compound & symmetry & theory & distance to the next valence band [eV] \\
\hline
trigonal GaPbTlF$_6$ & #149 & DFT-r2SCAN & 1.01 \\
monoclinic C$_7$H$_8$S & #14 & r²SCAN+rVV10 & 0.00 \\
hexagonal SnLa$_3$LiS$_7$ & #173 & DFT-r2SCAN & 0.02 \\
SrCuInP2 & C2/m & DFT-r2SCAN & 0.36 \\
Zn2NCl & I-42d & DFT-r2SCAN & 0.00 \\
trigonal IrCaCsCl$_6$ & #149 & r²SCAN+rVV10 & 0.00 \\
orthorhombic AlBiCaO$_4$ & #63 & DFT-r2SCAN & 0.00 \\
CsYP2Se4S3 & C2 & r²SCAN+rVV10 & 0.20 \\